With HSE06 ΔSCF on r2SCAN+rVV10 geometries, we obtain for a Ti atom (bonded to 4 Cl, and to 2 O of the surface) of intact adsorbed TiCl4 on AlN (10-10) face with all top aluminum sites singly occupied by OH and all top nitrogen sites singly occupied by hydrogen (1.08 nm⁻² coverage) (remark: its lab check passed, but had no case like this; the surface is metastable, as it has a lower form; its calibration, in a metal, may not carry over; less sure, as electrons probably drifted into a level that the hole pulls down; less sure for a transition metal in a compound) a Ti 2p3/2 BE (vs. E_vac of the adsorbate-free surface, one-point calibration to experiment) of 463.22 eV.

With r2SCAN+rVV10//rev-vdW-DF2, we obtain for the decomposition of surface-bound O3 to surface-bound O2 and O on Ir(111) with 7.8 coadsorbed CO per nm² (1.03 nm² surface supercell) (remark: the same calculation in rev-vdW-DF2 missed its lab check on clean surfaces' barriers; the layer rearranges into a higher form than its reference, and a lower one may exist; an adsorbed state may be short-lived; it may split as it lands; no saddle, as the path falls straight to the products; the top lies below the separated reactants or products) a ΔE_max of the proposed path vs. adsorbed reactant of -0.06 eV.

Calculations on SiCl4(a) → SiCl3(a) + Cl(a) on Si-terminated CoSi2(111) predosed to a coverage of 5.4 Co atoms/nm² (1.12 nm² surface supercell) with optB88-vdW//rev-vdW-DF2 (remark: the same calculation in rev-vdW-DF2 missed its lab check on clean surfaces' barriers; the program warned about an electronic state; the saddle is mainly another motion than the bond's breaking) yield a barrier height from the adsorbed reactant to the transition state of 0.27 eV and a transition-state energy relative to the gas-phase reactant of -0.79 eV.

Calculations on an N atom (bonded to 4 Ga at 1.92 to 2.00 Å; 2.0 Å from the defect's centre; 1.5 Å into the GaN from the interface at the Ga face (0001) of GaN) at a Ga dangling bond (backed by three N) (charge 0; spin moment 1 μB; 0.8 Å into the GaN from the interface at the Ga face (0001) of GaN) in a stack of GaN(0001)–Al2SiO5 interface structure with r2SCAN ΔSCF on HSE06 geometries (remark: atoms' shifts narrowly missed their lab check; one small model of the interface; the mean of any spin-split line) yield a N 1s binding energy shift referenced to the average in the interior of defect-free GaN of 0.00 eV.

With r2SCAN+rVV10//rev-vdW-DF2, we obtain for the reaction N2H4* → 2 NH2* on Rh(211) precovered with 1.7 acac per nm² (1.78 nm² cell, acac: acetylacetonate) (remark: the same calculation in rev-vdW-DF2 missed its lab check on clean surfaces' barriers; the slab's lower magnetic state isn't used) a barrier height from the adsorbed reactant to the transition state of 0.59 eV and an activation energy of the reverse reaction from the separately adsorbed products of 2.60 eV.

Calculations on a C vacancy near the SiO2/4H-SiC(1-100) interface (2.0 Å past interface 1 into 4H-SiC, position bonded to 4 silicon atoms) with HSE (remark: one site in one model) yield a total spin magnetisation in charge state -2 of 0.00 μB and a R_min(Si-Si) across the vacancy (charge -2) of 2.40 Å.

Calculations on Be on Al's site in GaAlSb2 (space group P-4m2) (an ordered alloy, in the growth that favours it most, with chemical potentials relative to the elements of 0 eV for Be and -0.48 eV for Al) with r2SCAN+rVV10 with HSE06 band edges (remark: not checked against measurements) yield a defect formation energy of the -1 charge state for EF at the valence band edge of 0.67 eV and a ΔHf (EF = E_VBM + Eg/2) of 0.12 eV.

With GGA-PBEsol, we obtain for the band of the bend of OH bonded to two Hf (the 5th highest in wavenumber of 7 such; 2 modes per cell) at the reacting site after the step O-HfCl3* + H2O → O-HfCl2(OH)* + HCl (earlier: HfCl4 binds at O-H and loses Cl as HCl) on amorphous HfO2 with 6.7 OH per nm² (1.2 nm² cell) (remark: such values missed their lab check in r2SCAN+rVV10; one small patch, and a learned potential made the glass; the product may have lower forms) an ω_harm (intensity-weighted mean) of 717 1/cm.

With harmonic transition-state theory on RPBE//rev-vdW-DF2, we obtain for the reaction Ni(CH2CHCH2)2* → Ni(CH2CHCH2)(CH2CCH2)* + H* on Si-terminated NiSi2(111) precovered with 2.6 N(CH3)2 per nm² (1.15 nm² cell) (remark: the barrier may be too low, as DFT didn't follow the whole path; may be too fast, as any rise to the separated fragments isn't counted) a log10 of the reactive sticking probability at 300 °C, assuming no blocking by the layer of -18.7.

With r2SCAN with half a core hole, we obtain for an O atom (neighbours Ga at 1.84 Å (which has 4 O), Ga at 1.86 Å (4 O), Zn at 1.91 Å (4 O)) in amorphous ternary oxide containing gallium and zinc in a mole ratio of 2 to 1 (quenched structure 1, no defects, broadening of 1 eV, energy axis shifted so the ZnO peak matches experiment) (remark: not checked against measurements; a learned potential made the glass) an O K-edge peak absorption cross section (single peak) of 1.59 Mb.

With LDA on r2SCAN+rVV10 geometries, we obtain for a slab of Pca2_1 Hf0.5Zr0.5O2(111) in contact on both sides with the (111) surface of short-circuited rhodium electrodes (6 cation planes thick, ordered alloy, fcc Rh strained to fit the film, abrupt single-domain model, polarization counted from cubic fluorite, with 1/2 H added for each outermost cation at its top interface, polarized toward the top interface) (remark: not checked against measurements) an electron barrier shift ΔΦe at the upper interface (nonstoichiometric minus stoichiometric) of 0.00 eV.

With r2SCAN+rVV10//rev-vdW-DF2, we obtain for the reaction ZrCl4* + AlH3* → AlH3Cl* + ZrCl3* on Al-terminated D023-ZrAl3(110) (remark: this method puts whole depositions too far uphill) a reaction energy with each species adsorbed separately of 0.89 eV.

Calculations on the etch step PF3(g) → F (on 2 Zr) + PF2 (on 1 O and 1 Zr), with the surface's Zr-O parted (PF3 breaking its P-F bond) on clean (001)-oriented slab of monoclinic ZrO2 (surface unit cell of 1.07 nm²) with transition-state theory on HSE06-D3(BJ)//r2SCAN+rVV10 (remark: not checked against measurements; the surface is metastable, as it has a lower form) yield a log10(k/s⁻¹) from the adsorbed state at 25 °C of 11.5, a log10(k/s⁻¹) from the adsorbed state at 250 °C of 11.8 and a log10(k/s⁻¹) from the adsorbed state at 600 °C of 12.0.

Calculations on F on O's site next to N on O's site in θ-Al2O3 (space group C2/m) (charge +1, spin 1/2, on the O site with 3 Al at a mean 1.83 Å and the O site with 3 Al at a mean 1.79 Å, about C1 symmetry, nucleus: N with 3 Al at 1.83 to 1.88 Å, part of the defect and with the most spin) with HSE yield a principal component of A(¹⁴N) with the smallest absolute value of -15.8 MHz, an intermediate-magnitude principal value of the ¹⁴N hyperfine tensor of -16.0 MHz, an A(¹⁴N) principal value (largest in magnitude) of 104 MHz and a core spin-polarisation contribution to the ¹⁴N Fermi contact term of -39.4 MHz.

With rev-vdW-DF2, we obtain for an ordered monolayer of the phosphonic acid C4H11O3P (R-PO(OH)2 → RPO3H* + H*, R = butyl, H* on a surface anion) on clean rutile TiO2 (110) surface (2-molecule cell, 5.23 molecules/nm²) (remark: this kind of calculation missed its lab check; sensitive to the slab's thickness; such tilts were far too large; not every molecule is bonded to the surface; protons moved, so the layer isn't quite the equation's product) a mean tilt angle θ of the tails relative to the surface normal of 22 deg.

Calculations on the cleavage of the Ga–O bond by aqueous HF2⁻ in the GaF2(H2O)-OGa(OH)2(H2O) cluster model of Ga2O3 (3 extra explicit H2O, [etchant] = 1 M, incoming ligand coordinates to the metal first) with ωB97M-V/C-PCM//B3LYP-D4 (remark: this method missed its lab check; includes the metal's uptake of water; the metal may hold too few waters; forms with a further bridge, which can be much lower, were left out) yield a relative Gibbs energy of the pre-reactive complex (25 °C, separated reactants as zero) of -46.8 kJ/mol and a G(first intermediate) − G(separated reactants) at 25 °C (intermediate with the bond intact and a new non-water group on the metal) of -64.8 kJ/mol.

Calculations on the reaction Ni(iPr-dad)2* → Ni(CH3CH(CH3)NCHCHNC(CH3)CH3)(iPr-dad)* + H* on Al/Ni-terminated NiAl(110) precovered with 8.5 H per nm² (1.64 nm² cell, iPr-dad: 1,4-diisopropyl-1,4-diazabutadiene) with harmonic transition-state theory on r2SCAN+rVV10//rev-vdW-DF2 (remark: the same calculation in rev-vdW-DF2 missed its lab check on clean surfaces' barriers; any barrier to entering the layer is left out; may be too fast, as any rise to the separated fragments isn't counted) yield a log10 of the reactive sticking probability at 300 °C, assuming no blocking by the layer of -1.6.

Calculations on interstitial W in cubic La2O3 (space group Ia-3) (in the growth that favours it most, with chemical potentials relative to the elements of 0 eV for W) with r2SCAN with HSE06 band edges (remark: a lower state may be missing; an unsure finite-size correction; not checked against measurements) yield a defect formation energy of the +6 charge state for EF at the valence band edge of -11.36 eV, a defect formation energy of the +5 charge state for EF at the valence band edge of -9.43 eV and a defect formation energy of the +4 charge state for EF at the valence band edge of -7.17 eV.

With HSE, we obtain for Os on Ga's site in beta-Ga2O3 (space group C2/m) (charge +1, spin 1, on the Ga site with 6 O at a mean 2.00 Å, about Cs symmetry, nucleus: Ga with 4 O at 1.82 to 1.88 Å, 3.38 Å from the atom with the most spin, mean of 2 alike) (remark: the sign means little, as η is near 1) a ⁶⁹Ga nuclear quadrupole coupling eQV_zz/h of -22.6 MHz and an asymmetry parameter η of 0.99.

Calculations on the first intermediate in the aqueous cleavage of the Si-N bond of Si(OSiH3)2(NH2)-NHSiH3 (a cluster model of silicon oxynitride) by HO2⁻ (keeping its O-O bond) (3 further explicit waters, etchant at 1 mol/L, associative path; at this point: adduct) with ωB97M-V/SMD//B3LYP-D4 yield a WBI(Si–N_leaving) of 0.75, an IAO-derived charge of the silicon center of 1.75 e and an intrinsic atomic orbital (IAO) charge of the departing nitrogen of -1.17 e.

Calculations on the second transition state in the aqueous cleavage of the Ga-O bond of Ga(OH)2(H2O)-OZn(OH)(H2O)2 (a cluster model of an oxide of In, Ga, Zn or Sn, such as IGZO or ITO) by H2O2 (keeping its O-O bond) (3 further explicit waters, etchant at 1 mol/L, a path on which the metal first binds the new group; at this point: Ga-O breaks) with B3LYP-D4/C-PCM yield an imaginary-mode frequency νi (magnitude) of 83 1/cm.

Calculations on a Zn atom (bonded to 4 O; 2.46 Å from the defect) at interstitial H (charge +1; as a hydroxyl; nearest metals Zn at 2.4 Å, Zn at 2.5 Å, Zn at 2.5 Å, In at 2.8 Å and Zn at 2.9 Å) in amorphous ternary oxide containing indium and zinc in a mole ratio of 2 to 1 with HSE06 on r2SCAN geometries (remark: such values missed their lab check; a learned potential made the glass; the sign means little, as η is near 1) yield a ⁶⁷Zn quadrupolar coupling constant C_Q of -14.3 MHz.

Calculations on Sc migration by the vacancy mechanism in Pd2Si (space group P-62m) (on Pd's site, paired with a vacancy of Pd, rich limits set by the pure elements or spontaneous vacancies, ignoring other compounds) with RPBE on r2SCAN geometries (remark: the same calculation in r2SCAN missed its lab check; diffusion in real samples may be far faster) yield an activation energy for diffusion including vacancy formation in the palladium-rich limit of 2.43 eV and an activation energy for diffusion including vacancy formation in the silicon-rich limit of 1.44 eV.

With HSE06+D3(BJ), we obtain for a vacant O site near the amorphous Al2O3/monolayer MoS2 interface (a-Al2O3 side, 5.2 Å from interface 1, site with 3 Al nearest neighbors) (remark: one site in one model) a total spin magnetisation in charge state 0 of 0.00 μB and a R_min(Al-Al) across the vacancy (charge 0) of 2.64 Å.

Calculations on the (Li_Zn–Li_i) defect complex in ZnO (charge 0, Cs symmetry, local vibrational mode: the 6th highest of 8, in a phonon gap) with r²SCAN (remark: the structure may be metastable in r2SCAN) yield a kinetic energy distribution (KED) fraction for the more weakly contributing of 2 O atoms located 1.95 Å from the defect Li of 0.05 and a fractional contribution to the mode kinetic energy from a Zn neighbour 2.56 Å away from the Li of the defect of 0.03.

With binary-encounter-Bethe (BEB) theory on G0W0 levels//ωB97X-D3(BJ), we obtain for gaseous TiH3(SH) (name: trihydrido(sulfanyl)titanium) (remark: not checked against measurements) a kiz (Maxwellian, Te = 2 eV) of 2.8e-16 m³/s, a kiz (Maxwellian, Te = 3 eV) of 2.4e-15 m³/s, a kiz (Maxwellian, Te = 5 eV) of 1.6e-14 m³/s and a kiz (Maxwellian, Te = 10 eV) of 7.5e-14 m³/s.

With r2SCAN on HSE06 geometries, we obtain for F on O's site next to La on Zr's site in ZrSiO4 (space group I41/amd) (charge +1, spin 1/2, about C1 symmetry, nucleus: O with 1 Si at 1.66 Å and 2 Zr at 2.21 to 2.30 Å, 2.26 Å from the atom with the most spin) (remark: the defect's images may have set the spin's place) an integrated spin magnetization in the atom's Voronoi volume of 0.335 electrons.

With r2SCAN on r2SCAN+rVV10 geometries, we obtain for the adsorbed product of the step N-GaMe2* + NH3 → N-GaMe(NH2)* + CH4 (earlier: GaMe3 binds at N-H and loses Me as CH4) on GaN (10-10) face with all top gallium sites singly occupied by NH2 and all top nitrogen sites singly occupied by hydrogen (1.01 nm⁻² coverage) (remark: the product may have lower forms) a vacuum level (VL) shift due to the adsorbate, referenced to the adsorbate-free surface of -0.07 eV.

Calculations on a single Bi adatom on Al(111) with r2SCAN+rVV10 yield a nearest Al neighbor distance at the minimum-energy binding site of 2.78 Å, a vertical distance above the outermost atom of the clean surface, at the minimum-energy site of 2.24 Å, an adatom local spin magnetic moment, magnitude, by Hirshfeld analysis at the energetically most favourable site of 0.00 μB and a hcp−fcc hollow-site energy difference of 0.118 eV.

With r²SCAN, we obtain for an O atom (bonded to 1 Ti at 1.99 Å and 2 Hf at 2.00 to 2.21 Å; 3.2 Å from the defect's centre; 1.9 Å into the monoclinic HfO2(001) from the electrode's outer plane) at C on O's site (1.5 Å outside the electrode's outer plane) in a stack of monoclinic HfO2(001) between Ti3AlC(001) electrodes (remark: one small model of the interface; atoms move off their sites; the stack's own moments are left out) a ground-state QTAIM charge of O of -1.35 e and an increase in electron population on the core-hole atom from states within about 1 eV of the Fermi energy of 0.00.

Calculations on CH3CCHNCH3* → CH3NCHCCH2* + H* on θ-CuAl2(101) (Al/Cu-terminated) with r2SCAN+rVV10//rev-vdW-DF2 (remark: the same calculation in rev-vdW-DF2 missed its lab check; the surface itself rearranges) yield a barrier height from the adsorbed reactant to the transition state of 1.33 eV.

With HSE06-D3(BJ)//r2SCAN+rVV10, we obtain for the reaction O-Al(iBu)2* + H2O → O-Al(iBu)(OH)* + isobutane (co-reactant's ligand exchange; following O-H* + Al(iBu)3 → O-Al(iBu)2* + isobutane; the grafted Al is bonded to one O and one OH of the surface) on α-cristobalite SiO2(101) at a hydroxyl coverage of 4.9 nm⁻² (one OH per silanol Si) (1.63 nm² surface cell) a calculated E_gap (thin slab, incl. surface states, before reaction) of 5.10 eV, a vacuum-referenced highest occupied level of the unreacted slab of -6.52 eV, a slab ε_LUMO referenced to the vacuum level (before reaction) of -1.42 eV, a calculated thin-slab band gap including surface states at the transition state of 5.86 eV, a calculated E_LUMO − E_HOMO of the thin slab after the step (surface states counted, any volatile product removed) of 6.35 eV and a vacuum-aligned highest occupied eigenvalue of the slab in the final state without any gas-phase product of -7.67 eV.